In<sub>2</sub>GaBSb<sub>4</sub> in Pmm2, orthorhombic, Pb<sub>In</sub> defect, 1 in 8 by HISS → density of states N(E) averaged over approximately E<sub>F</sub> ± 0.4 eV 0.143 states/eV per atom
Ca<sub>2</sub>Pt<sub>3</sub>AuGe<sub>4</sub> in P-4m2, tetragonal, V<sub>Ge</sub><sup>0</sup> defect (site 2 of 3), 30-atom cell by HSE06 → density of states N(E) averaged over approximately E<sub>F</sub> ± 0.4 eV 0.341 states/eV per atom